Computed values

1. calcite-type VBO<sub>3</sub> [R-3c], transition: Curie: r2SCAN+U fit to orders mean-field estimate of the Curie point from J<sub>ij</sub> fitted to spin-configuration energies 79 K, Weiss temperature θ from a fit to spin-configuration energies 79 K, spin-wave bandwidth from exchange constants fitted to magnetic orderings 43 meV, spin stiffness D (fit to magnetic orderings) 43 meV Å²
2. orthorhombic Mn<sub>3</sub>Co<sub>2</sub>O<sub>8</sub> [Pmn2<sub>1</sub>], transition: Curie: r2SCAN+U fit to orders mean-field estimate of the Curie point from J<sub>ij</sub> fitted to spin-configuration energies 237 K, Weiss temperature θ from a fit to spin-configuration energies -140 K, spin-wave bandwidth from exchange constants fitted to magnetic orderings 56 meV, spin stiffness D (fit to magnetic orderings) 74 meV Å²
3. rhombohedral MnNiF<sub>6</sub> [R-3], transition: Curie: r2SCAN+U fit to orders mean-field estimate of the Curie point from J<sub>ij</sub> fitted to spin-configuration energies 63 K, Weiss temperature θ from a fit to spin-configuration energies 60 K, spin-wave bandwidth from exchange constants fitted to magnetic orderings 27 meV, spin stiffness D (fit to magnetic orderings) 26 meV Å² [experiment: Curie-Weiss temperature 44 K (LiSbF6 type)]